DFT results

PdZn2Al in P4/mmm / r2SCAN meta-GGA / states at the Fermi level 0.21 per eV per atom
Ba3CaZn8 in P3m1 / r2SCAN meta-GGA / states at the Fermi level 0.50 per eV per atom
WCrB in Pmma / r2SCAN meta-GGA / states at the Fermi level 0.39 per eV per atom
Au7Ga2 in P-62m / r2SCAN meta-GGA / states at the Fermi level 0.23 per eV per atom
ZrNi in Pnma / r2SCAN meta-GGA / states at the Fermi level 0.58 per eV per atom
Al3Ge2La3Ni in No. 189 / r2SCAN meta-GGA / states at the Fermi level 0.45 per eV per atom
Ag6Ca3Sn5 in No. 71 / r2SCAN meta-GGA / states at the Fermi level 0.39 per eV per atom
Ru2SnGe in P4/mmm / r2SCAN meta-GGA / states at the Fermi level 0.19 per eV per atom
AsGeS2Th4 in No. 10 / r2SCAN+rVV10 / states at the Fermi level 0.57 per eV per atom
B2Co2Y in No. 139 / r2SCAN meta-GGA / states at the Fermi level 0.30 per eV per atom
LaPd4Si4Sr in No. 123 / r2SCAN meta-GGA / states at the Fermi level 0.53 per eV per atom
YAg3Zn8 in P3m1 / r2SCAN meta-GGA / states at the Fermi level 0.38 per eV per atom
MnIn4SnSe8 in R3m / r2SCAN+rVV10 / states at the Fermi level 0.078 per eV per atom
CNiTa3 in No. 63 / r2SCAN meta-GGA / states at the Fermi level 0.71 per eV per atom
AlAuTa2 in No. 47 / r2SCAN meta-GGA / states at the Fermi level 0.47 per eV per atom
Ga6Mg4Pt7 in No. 229 / r2SCAN meta-GGA / states at the Fermi level 0.34 per eV per atom
Al6Ga12V in No. 148 / r2SCAN meta-GGA / states at the Fermi level 0.26 per eV per atom
Al3Ca4Pd2 in No. 12 / r2SCAN meta-GGA / states at the Fermi level 0.53 per eV per atom
Ca3Cu8Ga in R3m / r2SCAN meta-GGA / states at the Fermi level 0.43 per eV per atom
CaO6PtSb in No. 163 / r2SCAN meta-GGA / states at the Fermi level 0.49 per eV per atom
Al4Cu2Ni in No. 139 / r2SCAN meta-GGA / states at the Fermi level 0.22 per eV per atom
Al2Ta3 in No. 213 / r2SCAN meta-GGA / states at the Fermi level 0.60 per eV per atom
La2AgSn2 in P4/mbm / r2SCAN meta-GGA / states at the Fermi level 0.60 per eV per atom
Ga4PdPt2Sr in No. 166 / r2SCAN meta-GGA / states at the Fermi level 0.28 per eV per atom